Simulation summary

Q: What does DFT-r2SCAN give for GaAl2BN4 (Pm)?
A: The effective mass of electrons is 0.33 m_0.

Task: estimate the revPBE result for Na₃SbO₄ (I4̄3m, cubic).
Answer: effective mass of electrons 0.41 m_0

Q: What does vdW-DF-cx give for CaTiO₂Cl₂ (Pmm2, orthorhombic) (remark: doubtful)?
A: The effective mass of electrons is 1.01 m_0.

Q: What does DFT-PBE give for ScInGa₂O₆ (scandium indium gallium oxide) (R3, rhombohedral) (P = 6 GPa)?
A: The effective mass of electrons is 0.31 m_0.

Task: estimate the PW91 result for Li2BiNbO6 (R-3) (on the lattice of Li2TaNbO6).
Answer: effective mass of electrons 0.70 m_0

Task: estimate the PW91 result for Cd4SeTe3 (Cm) (+2.4% biaxial strain in the (100) plane).
Answer: effective mass of electrons 0.05 m_0

Q: What does PBE+D3(BJ) give for Li₂PbGeS₄ (I4̄, tetragonal)?
A: The effective mass of electrons is 0.91 m_0.

Q: What does DFT-r2SCAN give for cubic BaTiO3 (Pm-3m) (+0.5% uniaxial strain along [110])?
A: The effective mass of electrons is 0.62 m_0.
Experiment gives BaTiO3 (P4mm) an electron mass of 6.5 m_e (n-type).

Q: What does DFT (LDA) give for H₂O (P4₂nm, tetragonal) (+3.6% [001] uniaxial strain)?
A: The effective mass of electrons is 0.42 m_0.

Q: What does DFT (LDA) give for LiCaBr₃ (lithium calcium bromide) (Pm3̄m, cubic)?
A: The effective mass of electrons is 0.44 m_0.

Task: estimate the WC result for AlPO₄ (I4̄, tetragonal).
Answer: effective mass of electrons 0.57 m_0

Q: What does PW91 give for RbKCa₂F₆ (rubidium potassium calcium fluoride) (Fm3̄m, cubic)?
A: The effective mass of electrons is 0.54 m_0.

Q: What does DFT-PBE give for Sr₃Ti₂HfO₉ (strontium titanium hafnium oxide) (P4/mmm, tetragonal) ((001) plane strained biaxially by +2.25%, remaining dimensions unchanged)?
A: The effective mass of electrons is 0.69 m_0.

Q: What does DFT-PBEsol give for ScAlNb2O8 (C222) (+3.6% biaxial strain in the (010) plane, other dimensions held) (remark: doubtful)?
A: The effective mass of electrons is 0.51 m_0.

Q: What does revPBE give for Hf2N2S (P63/mmc)?
A: The effective mass of electrons is 0.45 m_0.

Task: estimate the DFT-PBE result for LaYAl₂O₆ (lanthanum yttrium aluminum oxide) (I4̄2m, tetragonal) ((001) plane strained biaxially by +3%).
Answer: effective mass of electrons 0.72 m_0